First-principles data

r2SCAN+rVV10 predicts that BaAuSb3 (P21/m) has an average QTAIM atomic volume of Ba of 27.6 Å3, an average QTAIM atomic volume of Au of 26.6 Å3 and an average QTAIM atomic volume of Sb of 30.7 Å3.

r²SCAN predicts that ordered ScSe0.75S0.25 (Cmmm) has an average QTAIM atomic volume of Sc of 11.3 Å3, an average QTAIM atomic volume of Se of 29.1 Å3 and an average QTAIM atomic volume of S of 25.3 Å3.

r²SCAN gives La3Pt4Si4 (Immm) an average QTAIM atomic volume of La of 20.9 Å3, an average QTAIM atomic volume of Pt of 24.5 Å3 and an average QTAIM atomic volume of Si of 16.1 Å3.

r²SCAN gives AlCaIrZn (Cmc21) an average QTAIM atomic volume of Ca of 14.3 Å3, an average QTAIM atomic volume of Ir of 33.2 Å3, an average QTAIM atomic volume of Zn of 18.8 Å3 and an average QTAIM atomic volume of Al of 12.4 Å3.

r²SCAN gives Ag3Pd3GaO8 (C2/m) an average QTAIM atomic volume of Ag of 22.4 Å3, an average QTAIM atomic volume of Pd of 12.1 Å3, an average QTAIM atomic volume of Ga of 7.4 Å3 and an average QTAIM atomic volume of O of 11.9 Å3.

r²SCAN gives Sc2TiRu2 (Cmmm) an average QTAIM atomic volume of Sc of 16.2 Å3, an average QTAIM atomic volume of Ti of 9.3 Å3 and an average QTAIM atomic volume of Ru of 24.9 Å3.

r2SCAN+rVV10 gives CrNb2S6 (C2/m) an average QTAIM atomic volume of Cr of 9.3 Å3, an average QTAIM atomic volume of Nb of 11.9 Å3 and an average QTAIM atomic volume of S of 24.2 Å3.

r²SCAN gives CaO6RuSrY (Pc) an average QTAIM atomic volume of Sr of 16.0 Å3, an average QTAIM atomic volume of Ca of 12.2 Å3, an average QTAIM atomic volume of Y of 11.9 Å3, an average QTAIM atomic volume of Ru of 9.8 Å3 and an average QTAIM atomic volume of O of 13.7 Å3.

r²SCAN gives Co3Cu (R-3m) an average QTAIM atomic volume of Co of 10.9 Å3 and an average QTAIM atomic volume of Cu of 11.1 Å3.

r²SCAN gives BaPdSn2Zn (P4/nmm) an average QTAIM atomic volume of Ba of 26.8 Å3, an average QTAIM atomic volume of Pd of 24.3 Å3, an average QTAIM atomic volume of Zn of 19.9 Å3 and an average QTAIM atomic volume of Sn of 27.0 Å3.

r²SCAN gives PdSc3Sn3 (C2/m) an average QTAIM atomic volume of Sc of 13.0 Å3, an average QTAIM atomic volume of Pd of 23.8 Å3 and an average QTAIM atomic volume of Sn of 31.0 Å3.

r2SCAN+U gives cubic caesium manganese fluoride (Pm-3m) an average QTAIM atomic volume of Cs of 29.1 Å3, an average QTAIM atomic volume of Mn of 10.2 Å3 and an average QTAIM atomic volume of F of 14.0 Å3.

r2SCAN+rVV10 gives AsSe2Sn6Te3 (C2/m) an average QTAIM atomic volume of Sn of 24.2 Å3, an average QTAIM atomic volume of As of 27.9 Å3, an average QTAIM atomic volume of Te of 35.9 Å3 and an average QTAIM atomic volume of Se of 29.8 Å3.

r2SCAN+rVV10 predicts that C36H16N4O2 (P-1) has an average QTAIM atomic volume of C of 9.5 Å3, an average QTAIM atomic volume of H of 6.3 Å3, an average QTAIM atomic volume of O of 18.4 Å3 and an average QTAIM atomic volume of N of 13.6 Å3.

r²SCAN predicts that K3Zn4F12 (Im-3m) has an average QTAIM atomic volume of K of 16.8 Å3, an average QTAIM atomic volume of Zn of 8.0 Å3 and an average QTAIM atomic volume of F of 13.6 Å3.

r2SCAN+rVV10 gives Se2Te (P2) an average QTAIM atomic volume of Te of 32.5 Å3 and an average QTAIM atomic volume of Se of 27.6 Å3.

r²SCAN gives ordered YAs0.2P0.8 (Immm) an average QTAIM atomic volume of Y of 15.1 Å3, an average QTAIM atomic volume of As of 32.5 Å3 and an average QTAIM atomic volume of P of 31.2 Å3.

r²SCAN gives Mg2CuIn3 (Cmcm) an average QTAIM atomic volume of Mg of 7.1 Å3, an average QTAIM atomic volume of Cu of 22.0 Å3 and an average QTAIM atomic volume of In of 30.4 Å3.

r2SCAN+rVV10 gives Cl6NaRbTa (P-31c) an average QTAIM atomic volume of Rb of 28.8 Å3, an average QTAIM atomic volume of Na of 9.1 Å3, an average QTAIM atomic volume of Ta of 12.3 Å3 and an average QTAIM atomic volume of Cl of 34.4 Å3.

r²SCAN predicts that Hf12In3Mg (P4/mmm) has an average QTAIM atomic volume of Mg of 6.1 Å3, an average QTAIM atomic volume of Hf of 21.6 Å3 and an average QTAIM atomic volume of In of 26.2 Å3.

r²SCAN predicts that AlLi4O6Ru (C2) has an average QTAIM atomic volume of Li of 2.9 Å3, an average QTAIM atomic volume of Al of 3.1 Å3, an average QTAIM atomic volume of Ru of 9.6 Å3 and an average QTAIM atomic volume of O of 13.0 Å3.

r2SCAN+U gives Ni2O4Zn (Cm) an average QTAIM atomic volume of Zn of 9.8 Å3, an average QTAIM atomic volume of Ni of 7.9 Å3 and an average QTAIM atomic volume of O of 10.9 Å3.

r²SCAN predicts that Rh4ScSn3Sr2 (P-4m2) has an average QTAIM atomic volume of Sr of 18.9 Å3, an average QTAIM atomic volume of Sc of 12.3 Å3, an average QTAIM atomic volume of Rh of 25.2 Å3 and an average QTAIM atomic volume of Sn of 23.4 Å3.

r²SCAN predicts that Al5IrSc6 (Cmmm) has an average QTAIM atomic volume of Sc of 11.8 Å3, an average QTAIM atomic volume of Ir of 31.4 Å3 and an average QTAIM atomic volume of Al of 24.3 Å3.